[r²SCAN+rVV10] RbCuTe in Pmma: cell volume per atom = 33.7 Å3/atom
[r²SCAN] NbYB4 in Pbam: ΔH_f = -0.68 eV atom⁻¹
[r²SCAN] HfTlLiTe3 in Cmcm: cell volume per atom = 29.6 Å3/atom
[r²SCAN, from the optical spectrum] Ru2YB2 in Fddd: plasma frequency ω_p of the free electrons = 2.88 eV